Computed values

Task: estimate the HSE06 result for Na2LaBiS4 [P2/m].
Answer: calculated bandgap energy 2.57 eV

Task: estimate the HSE06 result for SnMgBaSe₄ [P4/nbm, tetragonal] (on the lattice of BaMgTiSe4).
Answer: calculated bandgap energy 2.60 eV

Task: estimate the DD-r²SCANH result for K₂FrH₃ [P3̄m1, trigonal].
Answer: calculated bandgap energy 4.83 eV

Task: estimate the HSE06 result for Ba4Mg2PdAuSn4 [Imm2].
Answer: calculated bandgap energy 0.00 eV

Task: estimate the HISS result for NiPdZn10 [C2/m].
Answer: calculated bandgap energy 0.00 eV

Task: estimate the BEEF-vdW result for SnHfO₄ [Cmmm, orthorhombic] (-1.5% biaxial strain in the (100) plane).
Answer: calculated bandgap energy 2.37 eV

Task: estimate the QSGW result for rhombohedral KNbO3 [R3m].
Answer: calculated bandgap energy 4.78 eV

Q: What does HSE12s give for ZrBi₂SrO₆ [R3, rhombohedral] (at 8 GPa)?
A: The calculated bandgap energy is 4.21 eV.

Q: What does HSE06 give for Sr2AuNi2 [Immm]?
A: The calculated bandgap energy is 0.00 eV.

Q: What does LDA give for SrCaO2 [I41/amd]?
A: The calculated bandgap energy is 3.25 eV.

Q: What does PBEsol give for K₅PS [P4/mmm, tetragonal]?
A: The calculated bandgap energy is 0.67 eV.

Task: estimate the MS1 result for Ga₄BNP₄ [Cm, monoclinic].
Answer: calculated bandgap energy 0.78 eV